We ran rev-vdW-DF2//r²SCAN+rVV10 on the ligand transfer F* + CCl4 → Cl* + CFCl3, which hands Cl to a top Si atom (originally bonded to 3 O and 1 F) on a-SiO2 with an areal fluorine density of 4.1×10¹⁴ cm⁻² (1.45 nm² cell) (remark: r2SCAN+rVV10 missed its lab check on barriers; a higher saddle may lie on the way; one patch of a glass that a learned potential made; the saddle covers only part of the step; the saddle may be that of another motion; the surface is metastable, as it has a lower form) and found that its Ea from the adsorbed state is 2.22 eV, its relative energy of the transition state, with the separated reactants as zero is 1.80 eV, its Ea,rev (from the adsorbed products) is 1.49 eV and its overall energy barrier, desorption included (largest energy rise from any state to any later state) is 2.22 eV.